First-principles data

r²SCAN predicts that InAcSr(10-13) surface [P6_3/mmc] has a WF of 2.80 eV.